Calculated properties

At the r²SCAN+rVV10 level, the reaction AsH3(g) → AsH2* + H* (dissociative adsorption; AsH2 goes to the Ge atom and H to the P atom) at the two atoms of one dimer (bare Ge and bare P) on clean Ge(001)-2×1 (2.56 nm² cell) shows a d(As–Ge) at the TS (bond formed) of 2.49 Å, a d(H–P) at the TS (bond formed) of 1.91 Å, a TS bond length of the As–H bond that is cleaved of 1.69 Å and a lower bound on the imaginary frequency of the transition state of 920 cm-1.